1. cubic Ba2BiTaO6 [Fm-3m]: PET-MAD-S 1.6 (machine-learned potential) volume 15.9 Å³/atom
2. B2 MgLi [Pm-3m]: PET-OMAD-S (machine-learned potential) shear modulus (Hill average) 15.37 GPa, Young's modulus (Hill average) 38.33 GPa, elastic constant C11 33.47 GPa, elastic constant C12 21.09 GPa, elastic constant C44 27.79 GPa, Poisson's ratio (Hill average) 0.247
3. HfTi3Si4 [Pm], +3% uniaxial strain along [010], other dimensions held: GGA-PBE mean distance to the nearest neighbour 2.544 Å, shortest distance from Si to its first shell of neighbours 2.451 Å, longest distance from Si to its first shell of neighbours 2.855 Å
4. Na2Mn3VO8 [R-3m], at 2 GPa: GGA-PBEsol lattice constant a 5.906 Å, lattice constant c 14.64 Å, density 4.391 g/cm³, mean distance to the nearest neighbour 1.962 Å, shortest distance from V to its first shell of neighbours 1.965 Å, longest distance from V to its first shell of neighbours 1.965 Å